Calculated properties

With r2SCAN+rVV10, we obtain for the (111) surface of Cs2PoI6 (Fm-3m) (film thickness 20.3 Å) a surface formation energy of 0.14 J m⁻². With DFT (r2SCAN), we obtain for the (110) surface of InCu3O2 (Cmce) (11.4 Å film) a surface formation energy of 0.61 J m⁻². Calculations on the (001) surface of WRh4Pt4 (I4/mmm) (film thickness 3.9 Å) with DFT (r2SCAN) yield a surface formation energy of 2.49 J m⁻². With DFT (r2SCAN), we obtain for the (001) surface of Y3Cu2Zn4 (C2/m) (film thickness 7.6 Å) a surface formation energy of 1.18 J m⁻². With vdW-DF-cx, we obtain for the (100) surface of Sr2Ir2Si (C2/c) (film thickness 9.6 Å) (remark: doubtful: it includes the strain energy of another functional's geometry) a surface formation energy of 1.44 J m⁻². With HISS, we obtain for the (10-10) surface of Hf6PtSe2 (P-62m) (film thickness 6.4 Å) (remark: doubtful: it includes the strain energy of another functional's geometry) a surface formation energy of 1.29 J m⁻². With PET-OMat-S (machine-learned potential), we obtain for the (001) surface of Fe5Co6Si (Immm) (film thickness 17.7 Å) a surface formation energy of 2.36 J m⁻². With hybrid DFT (HSE06), we obtain for the (001) surface of Au3Ga2Al (Pmmn) (film thickness 10.5 Å) (remark: doubtful: it includes the strain energy of another functional's geometry) a surface formation energy of 0.72 J m⁻². Calculations on the (110) surface of Hf2MoPtSi2 (Pmc21) (film thickness 10.1 Å) with rev-vdW-DF2 (remark: doubtful: it includes the strain energy of another functional's geometry) yield a surface formation energy of 2.62 J m⁻². Calculations on the (001) surface of Sc2Te3 (Fddd) (film thickness 18.2 Å) with HISS (remark: doubtful: it includes the strain energy of another functional's geometry) yield a surface formation energy of 0.36 J m⁻². With GAM, we obtain for the (11-20) surface of CoPt3Ni3 (R3m) (5.3 Å film) (remark: doubtful: it includes the strain energy of another functional's geometry) a surface formation energy of 1.88 J m⁻². Calculations on the (110) surface of BaSr3S4 (P4/mmm) (15.2 Å film) with BEEF-vdW (remark: doubtful: it includes the strain energy of another functional's geometry) yield a surface formation energy of 0.41 J m⁻². Calculations on the (110) surface of Ba3Au3Ag2 (Cmcm) (8.8 Å film) with DFT (r2SCAN) yield a surface formation energy of 0.61 J m⁻². With hybrid DFT (HSE06), we obtain for the (001) surface of NaCl-type CeO (film thickness 7.4 Å) (remark: doubtful: it includes the strain energy of another functional's geometry) a surface formation energy of 1.14 J m⁻². With HSEsol, we obtain for the (100) surface of Co3Si (Pmmn) (film thickness 4.0 Å) (remark: doubtful: it includes the strain energy of another functional's geometry) a surface formation energy of 1.58 J m⁻². Calculations on the (001) surface of δ-Cr (film thickness 10.7 Å) with MACE-MPA-0 (machine-learned potential) yield a surface formation energy of 3.06 J m⁻². As measured, Cr (bcc, Im-3m) has a mean surface energy of 2.2 J/m². With DFT (PBEsol), we obtain for the (11-20) surface of ordered CdS0.8Se0.2 (R-3m) (film thickness 5.8 Å) a surface formation energy of 0.80 J m⁻². With SevenNet-0 (machine-learned potential), we obtain for the (001) surface of Ti2Cr2C3 (C2/m) (film thickness 4.8 Å) a surface formation energy of 1.91 J m⁻². With SOGGA, we obtain for the (0001) surface of Mo2Cr (P-3m1) (film thickness 7.9 Å) a surface formation energy of 3.53 J m⁻². Calculations on the (110) surface of B2NP (Pmc21) (film thickness 5.0 Å) with PBEsol+D3(BJ) (remark: doubtful: it includes the strain energy of another functional's geometry) yield a surface formation energy of 0.67 J m⁻². With DFT (PBEsol), we obtain for the (001) surface of Ca2NbN3 (C2/c) (film thickness 5.3 Å) a surface formation energy of 1.33 J m⁻². Calculations on the (100) surface of TaNiP (Pnma) (film thickness 9.1 Å) with PET-OMat-S (machine-learned potential) yield a surface formation energy of 2.33 J m⁻². Calculations on the (100) surface of MgAuZn2 (I4/mmm) (film thickness 8.1 Å) with DFT (r2SCAN) yield a surface formation energy of 1.06 J m⁻². With MACE-MPA-0 (machine-learned potential), we obtain for the (101) surface of MnAu4Ag (P4/mmm) (6.3 Å film) (remark: not the ground state) a surface formation energy of 1.00 J m⁻². With DFT (PBEsol), we obtain for the (010) surface of IrF4 (Fdd2) (9.5 Å film) a surface formation energy of 0.60 J m⁻². With MACE-MPA-0 (machine-learned potential), we obtain for the (10-11) surface of Ca4Au2Ge (R-3m) (film thickness 8.6 Å) a surface formation energy of 0.57 J m⁻². Calculations on the (100) surface of Fr2PoCl4Br2 (I4/mmm) (film thickness 7.7 Å) with DFT (PBEsol) yield a surface formation energy of 0.08 J m⁻². Calculations on the (100) surface of HfNbAg (P4/nmm) (film thickness 6.8 Å) with hybrid DFT (HSE06) (remark: doubtful: it includes the strain energy of another functional's geometry) yield a surface formation energy of 2.03 J m⁻². Calculations on the (010) surface of PdSe2 (Pa-3) (6.0 Å film) with optB88-vdW (remark: doubtful: it includes the strain energy of another functional's geometry) yield a surface formation energy of 0.28 J m⁻². With MACE-MPA-0 (machine-learned potential), we obtain for the (100) surface of IrSi (P21/c) (film thickness 8.4 Å) a surface formation energy of 1.70 J m⁻². Calculations on the (110) surface of BaWN3 (C2/m) (14.9 Å film) with DFT (PBEsol) yield a surface formation energy of 0.65 J m⁻². Calculations on the (100) surface of ScZr2In3 (Cmmm) (film thickness 8.8 Å) with HSE12+SOC (remark: doubtful: it includes the strain energy of another functional's geometry) yield a surface formation energy of 1.29 J m⁻².